SnF4(001), reaction Sn(THF)* + 4 F* → Sn vacancy + SnF4(THF)(g) at a top Sn atom (originally bonded to 6 F), 1.65 nm² surface cell; r²SCAN+rVV10 (remark: not checked against measurements); energy required for desorption of the etch product 4.81 eV
GaN(0001), with three Cl for every four top Ga atoms, ligand transfer Cl* + H(Me2amd) → Me2amd* + HCl (Me2amd = N,N'-dimethylacetamidinate), which hands Me2amd to a top Ga atom (originally bonded to 3 N and 2 Cl), 1.05 nm² cell; ωB97M-V//r²SCAN+rVV10 (remark: not checked against measurements; the polar slab has an unscreened field); ΔE_rxn (separated reactants → separated products, lowest-energy surface configuration found) -0.03 eV
vapor-phase conversion of RhCl3 and SiH2Cl2 into RhHCl2 and SiHCl3 by exchange of ligands; PW6B95-D3(BJ)//ωB97X-D3(BJ) (remark: not checked against measurements; a ground state's spin is unsure); heat of reaction ΔH at 298 K -109.8 kJ/mol
C1 Ta1 [Fm-3m, no. 225], under [111] uniaxial tensile stress; RPBE; tensile stress (true) at 1% extension 4.39 GPa; tensile stress (true) at 2.5% extension 10.9 GPa; tensile stress (true) at 5% extension 21.3 GPa; tensile stress (true) at 7.5% extension 30.8 GPa; tensile stress (true) at 10% extension 39.5 GPa
Ru1 Si1 [Pm-3m, no. 221], Rh impurity, element-rich limits at μi = μi(pure element) or where a vacancy formation energy reaches zero, other compounds neglected; r2SCAN (remark: not checked against measurements); Q_int (equilibrium, Ru-rich, from the most stable site) 8.30 eV; Q_int (equilibrium, Si-rich, from the most stable site) 8.57 eV
interstitial O in amorphous In-Ga oxide (In:Ga = 1:5), at a site where it rests at charge 0 as a peroxide ion, with O bonded to Ga at 1.86 Å, Ga at 2.35 Å, and O bonded to Ga at 2.04 Å, Ga at 2.19 Å, In at 2.32 Å; DD-PBE0 (remark: a learned potential made the glass; not checked against measurements, and a related check on crystals missed; one site in one model; includes a lasting rearrangement of the glass); transition level ε(0/-2) measured down from the CBM 1.88 eV; transition level ε(0/-2) measured from the VBM 2.57 eV
Nb [Im-3m, no. 229], F_i diffusion, p(HF) = p(H2) = 1 bar, assuming a dilute solution and no compound formation; PBEsol + harmonic transition-state theory on rescaled r²SCAN geometries and vibrations (remark: not checked against measurements); log10 P (permeability in atoms/m/s, T = 100 °C) -3.4; log10 P (permeability in atoms/m/s, T = 400 °C) 5.9; log10 P (permeability in atoms/m/s, T = 800 °C) 10.4
O2 Ru1(001) surface [P4_2/mnm, no. 136], rutile type, slab thickness 15.5 Å, relaxed in a 1×1 in-plane cell, interplanar spacing across the cut 1.55 Å, both sides terminated by Ru and O, Ru lying 0.07 Å beneath the topmost atom; r2SCAN; outward displacement from the ideal bulk position -0.15 angstrom; displacement parallel to the surface from the ideal bulk site 0.00 angstrom; QTAIM atomic charge 1.66 e; shortest ruthenium-oxygen distance 1.826 angstrom
interstitial hydrogen just below the molybdenum (111) surface, H in its lowest-energy position at 2.15–4.3 Å depth, 1.9 atoms nm⁻²; rev-vdW-DF2; h_H above the clean-surface top atomic plane -4.70 angstrom; shortest H–Mo distance 1.84 angstrom; q_Bader(H) -0.49 e
e + In(SiCl3)Cl2 → Cl + In(SiCl3)Cl+ + 2e (dissociative ionization, gas phase); CCSD(T)//ωB97X-D3(BJ) (remark: not checked against measurements); 0 K thermochemical threshold energy 10.89 eV
NbF5 adsorbed on Si-terminated NbSi2(10-12) precovered with 13.7 Si per nm², 1.53 nm² cell; r²SCAN+rVV10//rev-vdW-DF2 (remark: the same calculation in rev-vdW-DF2 missed its lab check on clean surfaces; a ligand has nearly left the adsorbed molecule; the layer has a lower arrangement that the search missed); adsorbate binding energy (negative = attractive) -1.10 eV; adsorption energy penalty vs. the clean surface (positive = weaker binding) -0.08 eV
amorphous GaZnO_x (Ga/Zn = 1/5), Zn atom (bonded to 5 O at 1.98 to 2.29 Å), quenched structure 6, no defects; r2SCAN (remark: such values missed their lab check; a learned potential made the glass); ⁶⁷Zn quadrupolar coupling constant C_Q 15.9 MHz; EFG tensor asymmetry 0.42
a shorted capacitor of polar (Pca21) Hf0.5Zr0.5O2 (001) between Ti-ended TiN(111) electrodes, 8 cation planes thick, ordered alloy, rock-salt TiN strained to fit the film, abrupt single-domain model, polarization counted from cubic fluorite, with 1 O added for each outermost cation at its top interface, polarized toward the top interface; PBEsol on r²SCAN+rVV10 geometries (remark: not checked against measurements; a band edge is near the Fermi level in r2SCAN+rVV10, so carriers may spill into the film; electrons in the film probably pin an interface's barrier; the reference film became distorted at an interface); Φn(top interface) − Φn(stoichiometric top interface) -0.05 eV
oxidation by aqueous ClO⁻ of the Ge–Ge bond in germanium modeled as a Ge(GeH3)2(OH)–GeH3 cluster, 3 additional explicit water molecules, 1 M etchant, single-step oxidation; r²SCAN-D4/SMD//B3LYP-D4 (remark: this method missed its lab check); reactant-complex free energy at 25 °C, referenced to the free reactants 17.4 kJ/mol; Gibbs energy of the transition state relative to the separated reactants (2 Ge-O bonds form, Ge-Ge breaks and O-Cl breaks, 25 °C) 60.6 kJ/mol; Gibbs free energy of the product complex relative to the separated reactants at 25 °C -322.2 kJ/mol
h-BN (monolayer, free-standing), defect: Y_B; dielectric-dependent range-separated hybrid r²SCAN (remark: the conduction band edge is a weakly bound state; such values missed their lab check); transition level ε(+1/0) measured down from the CBM 7.05 eV
HfZrO4 [Pc], Ga on Hf's site next to Y on Hf's site, polar orthorhombic phase, Hf and Zr in alternate (001) planes, charge -1, spin 1/2, about C1 symmetry, nucleus: Ga with 6 O at 1.95 to 2.10 Å, part of the defect, 1.95 Å from the atom with the most spin; HSE06 (remark: a lower, rearranged state exists); ∫(ρ↑ − ρ↓) dV over the atom's Voronoi cell -0.011 electrons; atomic s spin population ρs (PAW sphere) -0.006 electrons; p-orbital spin population in the atom's PAW sphere -0.008 electrons
(CH3)3CNH2* → CH3C(CH2)(CH3)NH2* + H* on Cp-precovered Ru(0001) (1.9 Cp/nm²), surface cell area 1.59 nm²; rev-vdW-DF2 (remark: this method missed its lab check on clean surfaces' barriers; any barrier to entering the layer is left out); TS energy vs. gas-phase reactant -0.41 eV
the reactant complex of the gas-phase ligand exchange SnH2(CH3)2 + AlH3 → SnH3(CH3) + AlH2(CH3), singlet; ωB97M-V//ωB97X-D3(BJ) (remark: not checked against measurements); H − H(separated reactants) at 298 K -40.4 kJ/mol
Si2H6* → SiH3SiH2* + H* on Si-terminated TaSi2(10-12) with 11.8 Si/nm² preadsorbed, surface cell area 1.53 nm²; harmonic transition-state theory on optB88-vdW//rev-vdW-DF2 (remark: the same calculation in rev-vdW-DF2 missed its lab check on clean surfaces' barriers); decadic logarithm of the forward rate coefficient in s⁻¹ at 200 °C 4.8; decadic logarithm of the forward rate coefficient in s⁻¹ at 300 °C 6.0; decadic logarithm of the forward rate coefficient in s⁻¹ at 400 °C 6.9; base-10 logarithm of the per-site reverse rate constant in s⁻¹ at 300 °C and unit coverages -3.5; log10 of the reactive uptake coefficient per gas-surface collision at T = 300 °C -4.7
c-In2O3, Os_In center, charge +1, spin 1, on the In site with 6 O at a mean 2.18 Å, about Ci symmetry, nucleus: O with 1 Os at 1.99 Å and 3 In at 2.22 to 2.29 Å, 1.99 Å from the atom with the most spin, mean of 2 alike; PBEsol on HSE06 geometries; isotropic hyperfine parameter a for ¹⁷O 0.44 MHz; electron–nuclear dipolar coupling constant T for ¹⁷O (A∥ = A_iso + 2T) 4.54 MHz; ¹⁷O NQCC -2.52 MHz; ∫(ρ↑ − ρ↓) dV over the atom's Voronoi cell 0.125 electrons
amorphous In-Ga oxide (In:Ga = 2:1), Ga atom (bonded to 5 O; 3.45 Å from the defect) at an O vacancy (charge +2; the missing O was bonded to 2 In and 1 Ga; nearest metals In at 2.0 Å, In at 2.1 Å, Ga at 2.4 Å, In at 2.9 Å and Ga at 3.4 Å); r2SCAN (remark: such values missed their lab check; a learned potential made the glass; includes a lasting rearrangement of the glass); ⁷¹Ga NMR quadrupolar coupling parameter C_Q -9.6 MHz; EFG tensor asymmetry 0.63
4H-SiC [P63mc], Al on Si's site next to B on Si's site, 4H polytype, charge -1, spin 1/2, on the hexagonal site of Si and the quasi-cubic site of Si, about Cs symmetry, nucleus: Si with 4 C at 1.86 to 1.89 Å, 1.86 Å from the atom with the most spin; PBEsol on HSE06 geometries (remark: the isotropic part lacks core polarization); ²⁹Si Fermi contact term 18.4 MHz; ²⁹Si anisotropic hyperfine parameter b (with A∥ = a + 2b) 0.17 MHz
amorphous InZnO_x (In/Zn = 5/1), In atom (neighbours O at 2.07, 2.11, 2.11, 2.21 and 2.47 Å; nearest metal In at 3.05 Å; 2.14 Å from the defect) at an O vacancy (charge +2; the missing O was bonded to 3 In; nearest metals In at 2.1 Å, In at 2.1 Å, In at 2.7 Å, Zn at 3.0 Å and In at 3.8 Å); r2SCAN (remark: such values missed their lab check, which had only other elements; a learned potential made the glass); ¹¹⁵In quadrupole coupling C_Q (eQV_zz/h) -334 MHz; EFG tensor asymmetry 0.78
non-crystalline In–Ga–Zn oxide with [In]:[Ga]:[Zn] = 1:2:1, In atom (bonded to 5 O at 2.05 to 2.20 Å), quenched structure 6, no defects; r2SCAN (remark: such values missed their lab check, which had only other elements; a learned potential made the glass); ¹¹⁵In quadrupole coupling C_Q (eQV_zz/h) 338 MHz; EFG tensor asymmetry 0.63